DFT results

| Formula | Space group | Method | Excess of the minimum direct energy gap over E$_g$ as predicted by the optimally tuned hybrid [eV] |
|---|---|---|---|
| bismuth arsenate (BiAsO$_4$) | I4$_1$/a, No. 88 | an optimally tuned hybrid (PBE-based, with a spin-orbit correction) | 0.15 |
| AgMg$_2$AlSe$_4$ | I$\bar{4}$2m, No. 121 | an optimally tuned hybrid (PBE-based, with a spin-orbit correction) | 0.00 |
| scheelite-type silver pertechnetate | - | an optimally tuned hybrid (PBE-based, with a spin-orbit correction) | 0.20 |
| Al$_2$BiAs | I$\bar{4}$2d, No. 122 | an optimally tuned hybrid (PBE-based, with a spin-orbit correction) | 0.00 |
| Na$_3$W$_2$N$_5$ | I4$_1$, No. 80 | an optimally tuned hybrid (PBE-based, with a spin-orbit correction) | 0.06 |
| Ga$_2$AlTe$_3$ | C2/m, No. 12 | an optimally tuned hybrid (PBE-based, with a spin-orbit correction) | 0.06 |
| Li2MgZrO4 | I-4m2 | an optimally tuned hybrid (PBE-based, with a spin-orbit correction) | 0.22 |
| AgCd$_2$GaS$_4$ | I$\bar{4}$2m, No. 121 | an optimally tuned hybrid (PBE-based, with a spin-orbit correction) | 0.00 |